DFT results

We ran LDA on 1T-PtS2 (P-3m1, trigonal) and found that its calculated widest band gap in the vicinity of the Fermi level is 0.305 eV and its calculated ε(lowest unoccupied) − ε(highest occupied) is 0.305 eV. When it is measured, the band gap is 0.95 eV (layer-type structure). We ran r2SCAN on KCl2(010) (C2/m, monoclinic) (4.3 Å film) and found that its surface energy is 0.26 J m⁻². We ran PBEsol on Ge3Si4C3 (Cm, monoclinic) and found that its density of states N(E) averaged over approximately E_F ± 0.4 eV is 0.162 states/eV per atom. When Hf2TaSe6 (R-3) is calculated with r²SCAN+D3(BJ), the density of states N(E) averaged over approximately E_F ± 0.2 eV is 0.404 states/eV per atom. We ran PBEsol on GaLa3B (C2/m, monoclinic) and found that its density of states N(E) averaged over approximately E_F ± 0.4 eV is 0.840 states/eV per atom. We ran WC on PdY2Ge (Amm2, orthorhombic) and found that its calculated bandgap energy is 0.00 eV. When Sr2ZnSeO6 (Fm-3m) is calculated with PBEsol, the E_f is -1.88 eV/atom. When AlSc3Se4Te2 (C2, monoclinic) is calculated with r2SCAN, the E_f is -1.48 eV/atom. We ran PBEsol on Te substituting for Ru in RuAl2 (Fddd) (1 in 8) and found that its substitution energy E_sub is 5.91 eV. When S substituting for Cl in a sheet of LiO2Cl (1 in 8) is calculated with LDA, the net spin magnetic moment per cell is 1 Bohr magnetons and the largest single-site spin moment (m_max) is 0.313 Bohr magnetons. We ran PBEsol on a sheet of Ge2S3Te (remark: doubtful) and found that its work function is 5.23 eV. When a two-dimensional (2D) nanosheet of CoNbTe2 (P3m1, trigonal) (1 layer) is calculated with HSE03, the calculated direct band gap is 0.777 eV. We ran r2SCAN on Cr3RbCs2Se6 (Cm, monoclinic) and found that its magnetic moment is 0.75 Bohr magnetons per atom. We ran PET-MAD-S 1.6 (machine-learned potential) on GaAu2LaSi (P4/nmm, tetragonal) and found that its atomic volume is 20.0 A^3/atom. When PtIrCa4(001) (C2/c, monoclinic) (5.2 Å film) is calculated with SevenNet-l3i5 (machine-learned potential), the surface energy is 0.23 J m⁻². When NiCs2Br5(100) (I4mm, tetragonal) (11.3 Å film) is calculated with PET-OMat-S (machine-learned potential), the surface energy is 0.08 J m⁻².